Calculated properties

| formula | symmetry | system | functional | avg. screening shift (Zr 3d5/2) [eV] |
|---|---|---|---|---|
| LiZrIr2 | P63/mmc | element: Zr | r2SCAN | 0.24 |